Calculated properties

Q: What does EV93 give for PtS3Si [C2/m, #12] (remark: doubtful)?
A: The harmonic average of the effective mass of holes over crystal directions is 4.287 m0.